1. CuCd2F6 [P4_2/mnm]: r²SCAN+U nearest neighbours (Cu–F) 1.93 Å, nearest neighbours (Cd–F) 2.16 Å
2. Ti3CrB4 [Pm]: r2SCAN nearest neighbours (B–B) 1.79 Å, nearest neighbours (Cr–B) 2.24 Å, nearest neighbours (Ti–B) 2.28 Å
3. K3NpSn2Te6 [C2/m]: r²SCAN+rVV10 nearest neighbours (Np–Te) 3.05 Å, nearest neighbours (Sn–Te) 3.13 Å, nearest neighbours (K–Te) 3.49 Å
4. Y2RhP [Amm2]: r2SCAN nearest neighbours (Rh–P) 2.70 Å, nearest neighbours (Y–P) 2.89 Å, nearest neighbours (Y–Rh) 2.89 Å
5. Ta2VPd9 [P4/mmm]: r2SCAN nearest neighbours (Ta–Pd) 2.69 Å, nearest neighbours (Pd–Pd) 2.75 Å, nearest neighbours (V–Pd) 2.78 Å
6. Li3Ag3ZnF8 [R-3m]: r2SCAN nearest neighbours (Li–F) 2.01 Å, nearest neighbours (Zn–F) 2.02 Å, nearest neighbours (Ag–F) 2.46 Å
7. hilgardite-type Pb2B5O9Br: r2SCAN nearest neighbours (B–O) 1.35 Å, nearest neighbours (Pb–O) 2.49 Å, nearest neighbours (Pb–Br) 3.03 Å
8. Cs3Ca2PuCl9 [P-3m1]: r²SCAN+rVV10 nearest neighbours (Ca–Cl) 2.68 Å, nearest neighbours (Pu–Cl) 2.80 Å, nearest neighbours (Cs–Cl) 3.83 Å
9. CaLaAgSi3 [Fmmm]: r2SCAN nearest neighbours (Si–Si) 2.35 Å, nearest neighbours (Ag–Si) 2.45 Å, nearest neighbours (Ca–Si) 3.20 Å, nearest neighbours (La–Si) 3.27 Å
10. WPd2Cu [P4/mmm]: r2SCAN nearest neighbours (Pd–Cu) 2.65 Å, nearest neighbours (W–Pd) 2.75 Å
11. C10H24N2O4 [C2/m]: r²SCAN+rVV10 nearest neighbours (H–N) 1.04 Å, nearest neighbours (C–H) 1.09 Å, nearest neighbours (C–O) 1.25 Å, nearest neighbours (C–N) 1.50 Å
12. CrNi15Cu4 [P4/mmm]: r2SCAN nearest neighbours (Ni–Cu) 2.47 Å, nearest neighbours (Ni–Ni) 2.47 Å, nearest neighbours (Cr–Ni) 2.48 Å
13. Cu2Au3 [I4/mmm]: r2SCAN nearest neighbours (Cu–Au) 2.68 Å
14. C18H22Cl4N6O4Pt [P-1]: r²SCAN+rVV10 nearest neighbours (H–Cl) 2.30 Å, nearest neighbours (Pt–Cl) 2.33 Å
15. MoIr2Al8 [Immm]: r2SCAN nearest neighbours (Ir–Al) 2.59 Å, nearest neighbours (Mo–Al) 2.61 Å
16. ScRhIn5 [P4/mmm]: r2SCAN nearest neighbours (Rh–In) 2.73 Å, nearest neighbours (In–In) 2.99 Å, nearest neighbours (Sc–In) 3.14 Å
17. Ac4Cu3GaO12 [Im-3m]: r2SCAN nearest neighbours (Cu–O) 1.96 Å, nearest neighbours (Ga–O) 1.96 Å, nearest neighbours (Ac–O) 2.78 Å
18. Sr6In5 [Immm]: r2SCAN nearest neighbours (Sr–In) 3.47 Å
19. Sr3Mn2AmO8 [Amm2]: r²SCAN+U nearest neighbours (Mn–O) 1.91 Å, nearest neighbours (Am–O) 2.35 Å, nearest neighbours (Sr–O) 2.42 Å
20. NbFeCoZn [F-43m]: r2SCAN nearest neighbours (Fe–Zn) 2.58 Å, nearest neighbours (Nb–Co) 2.58 Å, nearest neighbours (Nb–Fe) 2.58 Å
21. V3PdN [Cmcm]: r2SCAN nearest neighbours (V–N) 1.94 Å, nearest neighbours (V–Pd) 2.62 Å
22. ScNbRh6 [Fm-3m]: r2SCAN nearest neighbours (Nb–Rh) 2.74 Å, nearest neighbours (Sc–Rh) 2.74 Å
23. Sc2Fe9Ga8 [R-3m]: r2SCAN nearest neighbours (Fe–Fe) 2.48 Å, nearest neighbours (Fe–Ga) 2.52 Å, nearest neighbours (Sc–Ga) 2.91 Å
24. PbMnPuO5 [C2/c]: r²SCAN+U nearest neighbours (Pu–O) 1.96 Å, nearest neighbours (Mn–O) 1.99 Å, nearest neighbours (Pb–O) 2.32 Å
25. Pd8GeAs2 [C2/m]: r2SCAN nearest neighbours (Pd–As) 2.43 Å, nearest neighbours (Pd–Ge) 2.51 Å
26. CeFe2TiO6 [P2_1/c]: r²SCAN+U nearest neighbours (Ti–O) 1.94 Å, nearest neighbours (Fe–O) 2.02 Å, nearest neighbours (Ce–O) 2.17 Å
27. D019 Fe3Ga [P63/mmc]: r2SCAN nearest neighbours (Fe–Fe) 2.47 Å, nearest neighbours (Fe–Ga) 2.58 Å
28. PtSnSe [P213]: r2SCAN nearest neighbours (Pt–Se) 2.61 Å, nearest neighbours (Pt–Sn) 2.64 Å
29. La3IrGa3Si2 [P-62m]: r2SCAN nearest neighbours (Ir–Ga) 2.71 Å, nearest neighbours (Ga–Si) 2.90 Å, nearest neighbours (La–Ir) 2.97 Å
30. MgHfZrCu [P4mm]: r2SCAN nearest neighbours (Mg–Cu) 2.76 Å, nearest neighbours (Hf–Cu) 2.78 Å, nearest neighbours (Hf–Zr) 3.09 Å
31. Sr2AuP [R-3m]: r²SCAN+rVV10 nearest neighbours (Sr–P) 3.01 Å, nearest neighbours (Sr–Au) 3.27 Å
32. SrLa2Pd9 [R-3m]: r2SCAN nearest neighbours (Pd–Pd) 2.70 Å, nearest neighbours (La–Pd) 3.07 Å, nearest neighbours (Sr–Pd) 3.14 Å